Computed values

Calculations on the (023) face of Nb$_{4}$SiC$_{2}$ in Cmcm, No. 63 with r2SCAN meta-GGA yield a vacuum work function of 3.75 eV.
Calculations on the (210) face of TiMoTc$_{2}$ in Fm-3m, No. 225 with r2SCAN meta-GGA yield a vacuum work function of 4.06 eV.
Calculations on the (100) surface of InSn2S4 in Cmmm with r2SCAN+rVV10 yield a vacuum work function of 4.85 eV.
Calculations on the (10-17) surface of Sc2TlP in R-3m with r2SCAN meta-GGA yield a vacuum work function of 3.67 eV.
With r2SCAN meta-GGA, we obtain for the (105) face of CaNi$_{2}$Ge$_{2}$ in I4/mmm, No. 139 (no spin) a vacuum work function of 3.65 eV.
Calculations on the (10-17) face of Y$_{2}$CH in R-3m, No. 166 with DFT (PBEsol) yield a vacuum work function of 2.75 eV.
Calculations on the (221) face of TaMn$_{3}$ in Fm-3m, No. 225 with r2SCAN meta-GGA yield a vacuum work function of 3.89 eV.
With r2SCAN meta-GGA, we obtain for the (102) face of T2-V$_{5}$SiB$_{2}$ a vacuum work function of 4.26 eV.